- Ge(100)-(2×1) with two H atoms per dimer, one at each end, surface Ge atom (bonded to 3 Ge, and to Mg of the adsorbate; 0.1 Å above the adsorbate-free surface's top heavy atom) beside the adsorbed product of the step Ge-H* + MgCp2 → Ge-Mg(C5H5)* + CpH, areal coverage of 0.78 per square nanometer: r2SCAN+rVV10 (remark: the product may have lower forms) shortest Ge-Ge bond distance 2.46 Å, d_max(Ge–Ge) 2.52 Å, bond length between surface Ge and adsorbate Mg 2.56 Å